DFT results

Compound & Symmetry & Functional & Magnetization M [μ_B/atom] \\
\hline
Mn-Fe-Pb compound Mn2FePb & #123 & hybrid DFT (HSE06) & 2.9 \\